Pb5Bi2Te2Se6 (P-3m1) was studied in r²SCAN+rVV10, where its electron occupation of the 6s subshell per lead atom equals 1.9, its occupied Pb 6s band centre relative to the VBM equals -7.56 eV, its electron occupation of the 6p subshell per lead atom equals 1.6, its electron occupation of the 6s subshell per bismuth atom equals 2.0, its occupied Bi 6s band centre relative to the VBM equals -10.75 eV and its electron occupation of the 6p subshell per bismuth atom equals 2.5. Y2Co5Ga2 (R-3m) was studied in r²SCAN, where its electron occupation of the 4p subshell per gallium atom equals 2.5 and its occupied Ga 4p band center relative to the Fermi level equals -3.39 eV. Within r²SCAN+rVV10, In3Sb2 (P-3m1) is found to have an electron occupation of the 5s subshell per indium atom of 1.4, an occupied In 5s band center relative to the Fermi level of -4.66 eV, an electron occupation of the 5p subshell per indium atom of 1.5, an electron occupation of the 5s subshell per antimony atom of 1.6, an occupied Sb 5s band center relative to the Fermi level of -9.35 eV and an electron occupation of the 5p subshell per antimony atom of 3.4. Within r²SCAN, Cr4Mn2Ga3C3 (C2/c) is found to have an electron occupation of the 4p subshell per gallium atom of 2.2, an occupied Ga 4p band center relative to the Fermi level of -3.81 eV, an electron occupation of the 2p subshell per carbon atom of 3.3 and an occupied C 2p band center relative to the Fermi level of -4.54 eV.